First-principles data

Task: estimate the TM result for monoclinic MgHg₂Te₃ [Cc].
Answer: electron effective mass 0.06 m₀

Task: estimate the DFT (PBEsol) result for orthorhombic Mn₂Co₃Si [Cmmm] (-3% biaxial strain in the (001) plane).
Answer: maximum first-shell Mn–neighbour separation r_max 2.883 angstrom and strain perpendicular to the (001) plane 3.657 %

Q: What does SevenNet-l3i5 (machine-learned potential) give for orthorhombic Ba₂IrCoCd₄ [Amm2]?
A: The min. optical phonon freq. at Γ (imag. as negative) is 46.08 cm-1.

Task: estimate the DFT (PBEsol) result for KP3O8 [C2/m] (remark: without LO-TO splitting).
Answer: highest Γ-point phonon frequency 1261 cm-1

Q: What does optB88-vdW give for HfSTe [R-3m]?
A: The density of states N(E) averaged over approximately EF ± 0.2 eV is 0.205 states/eV per atom.

Task: estimate the r2SCAN meta-GGA result for Au4InSb3 [Cmmm] (-0.75% biaxial strain in the (010) plane).
Answer: density of states N(E) averaged over approximately EF ± 0.2 eV 0.451 states/eV per atom, strain energy per atom 1.540 meV/atom and average in-plane normal stress (+ tensile, − compressive) -1.310 GPa

Q: What does DFT (PBEsol) give for trigonal TaW₄MoC₆ [P3m1]?
A: The density of states N(E) averaged over approximately EF ± 0.4 eV is 0.428 states/eV per atom.

Task: estimate the DFT-LDA result for orthorhombic Y₄AsSb₂Se [Cmmm] (remark: doubtful: it includes the strain energy of another functional's geometry).
Answer: configurational energy (P2/m ordering taken as zero) 20.93 meV/atom